First-principles data

Crystal	Symmetry	Functional	Remark	Enthalpy of mixing ΔH_mix from the Fm-3m end members LaSe and YSe [meV per atom]
orthorhombic La2Se3Y	Immm, no. 71	AM05	doubtful: it includes the strain energy of another functional's geometry	10.74